DFT results

formula, symmetry, method, result
Rb3Tl2Cl3F2, I4/mmm, r2SCAN+rVV10, field gradient Vzz (Tl) -0.40 ×10²¹ V/m²; field gradient's asymmetry (Tl) 0.00; field gradient Vzz (F) -1.49 ×10²¹ V/m²; field gradient's asymmetry (F) 0.00
HfTaB2, Amm2, DFT-r2SCAN, field gradient Vzz (Hf) -7.10 ×10²¹ V/m²; field gradient's asymmetry (Hf) 0.46; quadrupole coupling size (Hf) 578 MHz; highest NQR line (Hf) 121 MHz; field gradient Vzz (Ta) -11.3 ×10²¹ V/m²; field gradient's asymmetry (Ta) 0.29
NiGa2Te4, P1, r2SCAN+rVV10, field gradient Vzz (Ni) 5.81 ×10²¹ V/m²; field gradient's asymmetry (Ni) 0.61; quadrupole coupling size (Ni) 22.8 MHz; highest NQR line (Ni) 12.1 MHz
HfRhP, Pnma, DFT-r2SCAN, field gradient Vzz (P) 2.48 ×10²¹ V/m²; field gradient's asymmetry (P) 0.16
Ba3Mg7Zn2, R-3m, DFT-r2SCAN, field gradient Vzz (Zn) -1.57 ×10²¹ V/m²; field gradient's asymmetry (Zn) 0.00; quadrupole coupling size (Zn) 4.62 MHz; highest NQR line (Zn) 1.39 MHz
KPt4B4, I4/m, DFT-r2SCAN, field gradient Vzz (K) 1.50 ×10²¹ V/m²; field gradient's asymmetry (K) 0.00; quadrupole coupling size (K) 2.18 MHz; highest NQR line (K) 1.09 MHz; field gradient Vzz (B) 1.14 ×10²¹ V/m²; field gradient's asymmetry (B) 0.95
Sr2FeZrO6, P4/mmm, r2SCAN+U, field gradient Vzz (Sr) 0.05 ×10²¹ V/m²; field gradient's asymmetry (Sr) 0.00; quadrupole coupling size (Sr) 0.383 MHz; highest NQR line (Sr) 0.064 MHz; field gradient Vzz (Fe) -7.80 ×10²¹ V/m²; field gradient's asymmetry (Fe) 0.00
Li3SbS4, Pmn21, DFT-r2SCAN, field gradient Vzz (Sb) 0.77 ×10²¹ V/m²; field gradient's asymmetry (Sb) 0.15; quadrupole coupling size (Sb) 10.2 MHz; highest NQR line (Sb) 3.03 MHz
Pd2PtSn8, P-1, DFT-r2SCAN, field gradient Vzz (Pd) -3.00 ×10²¹ V/m²; field gradient's asymmetry (Pd) 0.90; quadrupole coupling size (Pd) 48.0 MHz; highest NQR line (Pd) 12.9 MHz
Y2HfP3, I4/mmm, DFT-r2SCAN, field gradient Vzz (Y) 2.45 ×10²¹ V/m²; field gradient's asymmetry (Y) 0.00; field gradient Vzz (Hf) -18.2 ×10²¹ V/m²; field gradient's asymmetry (Hf) 0.00; quadrupole coupling size (Hf) 1482 MHz; highest NQR line (Hf) 318 MHz
3R-MoSe2, R3m, r2SCAN+rVV10, field gradient Vzz (Mo) -7.05 ×10²¹ V/m²; field gradient's asymmetry (Mo) 0.00; quadrupole coupling size (Mo) 3.75 MHz; highest NQR line (Mo) 1.12 MHz
CuP4Se3Cl, P21/c, r2SCAN+rVV10, field gradient Vzz (Cu) -1.38 ×10²¹ V/m²; field gradient's asymmetry (Cu) 0.77; quadrupole coupling size (Cu) 7.35 MHz; highest NQR line (Cu) 4.02 MHz; field gradient Vzz (Cl) 9.83 ×10²¹ V/m²; field gradient's asymmetry (Cl) 0.79
InTa7O19, P-6c2, DFT-r2SCAN, field gradient Vzz (In) 4.20 ×10²¹ V/m²; field gradient's asymmetry (In) 0.00; quadrupole coupling size (In) 78.5 MHz; highest NQR line (In) 13.1 MHz
LiAgTcCl6, P-31c, DFT-r2SCAN, field gradient Vzz (Li) 0.00 ×10²¹ V/m²; field gradient Vzz (Ag) -1.23 ×10²¹ V/m²; field gradient's asymmetry (Ag) 0.05; field gradient Vzz (Tc) 0.089 ×10²¹ V/m²; field gradient's asymmetry (Tc) 0.74; quadrupole coupling size (Tc) 0.279 MHz
Cs2MgTe2, Ibam, r2SCAN+rVV10, field gradient Vzz (Cs) -3.36 ×10²¹ V/m²; field gradient's asymmetry (Cs) 0.48; quadrupole coupling size (Cs) 0.279 MHz; highest NQR line (Cs) 0.058 MHz; field gradient Vzz (Mg) -0.42 ×10²¹ V/m²; field gradient's asymmetry (Mg) 0.35
Rh3PdSb2, Pmc21, DFT-r2SCAN, field gradient Vzz (Pd) -2.38 ×10²¹ V/m²; field gradient's asymmetry (Pd) 0.58; quadrupole coupling size (Pd) 38.0 MHz; highest NQR line (Pd) 10.8 MHz
PbReO4Cl, Pmn21, DFT-r2SCAN, field gradient Vzz (Cl) -3.67 ×10²¹ V/m²; field gradient's asymmetry (Cl) 0.96; quadrupole coupling size (Cl) 7.26 MHz; highest NQR line (Cl) 4.15 MHz
KAl2Br7, P21/c, r2SCAN+rVV10, field gradient Vzz (K) 0.90 ×10²¹ V/m²; field gradient's asymmetry (K) 0.99; quadrupole coupling size (K) 1.30 MHz; highest NQR line (K) 0.752 MHz
FrAl(NH2)4, P4/n, r2SCAN+rVV10, field gradient Vzz (N) -7.01 ×10²¹ V/m²; field gradient's asymmetry (N) 0.74; quadrupole coupling size (N) 3.46 MHz; highest NQR line (N) 3.24 MHz
C6H3Cl2OTl, P21/c, r2SCAN+rVV10, field gradient Vzz (Tl) -13.4 ×10²¹ V/m²; field gradient's asymmetry (Tl) 0.17; field gradient Vzz (O) 13.2 ×10²¹ V/m²; field gradient's asymmetry (O) 0.64; quadrupole coupling size (O) 8.15 MHz; highest NQR line (O) 2.29 MHz
Zr3PdZn8, R3m, DFT-r2SCAN, field gradient Vzz (Pd) 0.98 ×10²¹ V/m²; field gradient's asymmetry (Pd) 0.00; quadrupole coupling size (Pd) 15.7 MHz; highest NQR line (Pd) 4.71 MHz
C11H16ClNO2, P-1, r2SCAN+rVV10, field gradient Vzz (N) -2.58 ×10²¹ V/m²; field gradient's asymmetry (N) 0.16; quadrupole coupling size (N) 1.27 MHz; highest NQR line (N) 1.01 MHz; field gradient Vzz (Cl) 2.92 ×10²¹ V/m²; field gradient's asymmetry (Cl) 0.28
NbPtGa2, P4/mmm, DFT-r2SCAN, field gradient Vzz (Nb) 1.69 ×10²¹ V/m²; field gradient's asymmetry (Nb) 0.00; quadrupole coupling size (Nb) 13.1 MHz; highest NQR line (Nb) 2.18 MHz; field gradient Vzz (Ga) 7.51 ×10²¹ V/m²; field gradient's asymmetry (Ga) 0.38
Y8CoAl3, P63mc, DFT-r2SCAN, field gradient Vzz (Co) 0.95 ×10²¹ V/m²; field gradient's asymmetry (Co) 0.00; quadrupole coupling size (Co) 9.62 MHz; highest NQR line (Co) 2.06 MHz; field gradient Vzz (Al) 1.10 ×10²¹ V/m²; field gradient's asymmetry (Al) 0.61
Ce(IO3)4, P42/n, r2SCAN+rVV10, field gradient Vzz (Ce) -4.15 ×10²¹ V/m²; field gradient's asymmetry (Ce) 0.00; field gradient Vzz (I) -54.6 ×10²¹ V/m²; field gradient's asymmetry (I) 0.27; quadrupole coupling size (I) 908 MHz; highest NQR line (I) 269 MHz
Y11Mg9Ni4, Cmmm, DFT-r2SCAN, field gradient Vzz (Ni) 5.27 ×10²¹ V/m²; field gradient's asymmetry (Ni) 0.69; quadrupole coupling size (Ni) 20.7 MHz; highest NQR line (Ni) 11.1 MHz
MgCo6SbAs3, P-6m2, DFT-r2SCAN, field gradient Vzz (Mg) -0.24 ×10²¹ V/m²; field gradient's asymmetry (Mg) 0.19; quadrupole coupling size (Mg) 1.15 MHz; highest NQR line (Mg) 0.344 MHz; field gradient Vzz (Sb) -3.37 ×10²¹ V/m²; field gradient's asymmetry (Sb) 0.03
Y3ZnIn2, P-3m1, DFT-r2SCAN, field gradient Vzz (Zn) 0.17 ×10²¹ V/m²; field gradient's asymmetry (Zn) 0.00; quadrupole coupling size (Zn) 0.487 MHz; highest NQR line (Zn) 0.146 MHz
Sr2Pt3AgGe4, P-4m2, DFT-r2SCAN, field gradient Vzz (Sr) 1.45 ×10²¹ V/m²; field gradient's asymmetry (Sr) 0.92; quadrupole coupling size (Sr) 10.7 MHz; highest NQR line (Sr) 1.65 MHz; field gradient Vzz (Ag) 4.21 ×10²¹ V/m²; field gradient's asymmetry (Ag) 0.00
Pd4AgGa, Cmmm, DFT-r2SCAN, field gradient Vzz (Ag) -2.91 ×10²¹ V/m²; field gradient's asymmetry (Ag) 0.30; field gradient Vzz (Ga) -1.57 ×10²¹ V/m²; field gradient's asymmetry (Ga) 0.40; quadrupole coupling size (Ga) 6.48 MHz; highest NQR line (Ga) 3.33 MHz
Na2PbPuS4, P2/m, DFT-r2SCAN, field gradient Vzz (Pb) 3.47 ×10²¹ V/m²; field gradient's asymmetry (Pb) 0.22
Nb4CTe5, C2/m, DFT-r2SCAN, field gradient Vzz (C) -1.44 ×10²¹ V/m²; field gradient's asymmetry (C) 0.36